Computed values

r2SCAN+rVV10 predicts that a sheet of ZrTiSnTe6 has a workfunction of 5.25 eV. LDA predicts that a 2D sheet of titanous chloride (TiCl3) (in the AlCl3 lattice) has a workfunction of 5.40 eV. GGA-PBE gives a 2D sheet of Ag1 Ga1 S1 Se1 (in the InGaSSe lattice) (remark: doubtful) a workfunction of 5.37 eV. GGA-PBEsol predicts that a 2D sheet of niobium(IV) selenide (NbSe2) (in-plane strain: -2.4%, biaxial) has a workfunction of 5.47 eV. GGA-PBEsol predicts that a 2D sheet of Cl1 I1 Ni1 (in-plane strain: +2.4%, biaxial) (remark: doubtful: the run may have ended in a false, metastable or unconverged electronic or spin state) has a workfunction of 4.77 eV. LDA predicts that a sheet of SnTiSe4 has a workfunction of 5.83 eV. RPBE gives a sheet of ZrVS4 a workfunction of 5.97 eV. WC predicts that a sheet of SiTe2 (remark: doubtful) has a workfunction of 4.76 eV. GGA-PBEsol predicts that a 2D sheet of Nb3 S8 Sn1 has a workfunction of 5.45 eV. r2SCAN+rVV10 predicts that a sheet of VGe2As (-1% biaxial strain in its plane) has a workfunction of 4.62 eV. HSE06 gives a sheet of SnS2 (on the lattice of WS2) (remark: doubtful: this k-mesh is coarse for a metal) a workfunction of 5.26 eV. GGA-PBE gives a 2D sheet of Mo2 Re1 S5 Se1 (uniaxial strain εxx = -2%, x ∥ shortest lattice vector) (remark: doubtful) a workfunction of 4.53 eV. MS2 gives a 2D sheet of copper monoxide (CuO) a workfunction of 4.65 eV. GGA-PBE predicts that a 2D sheet of tungsten(IV) telluride (WTe2) (+2% in-plane uniaxial strain perpendicular to the shortest lattice vector) has a workfunction of 4.27 eV. revPBE gives a sheet of HfTiSe4 a workfunction of 5.20 eV. WC gives a 2D sheet of S3 Se3 Sn2 Ti1 (uniaxial strain εxx = -1%, x ∥ shortest lattice vector) (remark: doubtful) a workfunction of 5.89 eV. optB88-vdW gives a 2D sheet of Bi2 Ge1 Se2 Te2 (+2% in-plane uniaxial strain perpendicular to the shortest lattice vector) (remark: doubtful) a workfunction of 4.71 eV. LDA gives a 2D sheet of Re1 S4 W1 (uniaxial strain εxx = +2%, x ∥ shortest lattice vector) a workfunction of 4.49 eV. rev-vdW-DF2 gives a 2D sheet of tantalum disulphide (TaS2) a workfunction of 5.24 eV. GGA-PBE predicts that a sheet of ScInNb2S4Se4 (remark: doubtful) has a workfunction of 5.53 eV. LDA predicts that a sheet of HfZrSn2Se8 (+2.4% uniaxial strain along a shortest lattice vector, other dimensions held) has a workfunction of 6.06 eV. RPBE predicts that a 2D sheet of iron diiodide (FeI2) (in-plane strain: -1.2%, biaxial) has a workfunction of 4.75 eV. GGA-PBEsol predicts that a 2D sheet of Hf3 Se7 Te1 Zr1 (remark: doubtful) has a workfunction of 5.04 eV. GGA-PBE predicts that a 2D sheet of Mo1 O6 Te1 (remark: doubtful) has a workfunction of 9.40 eV.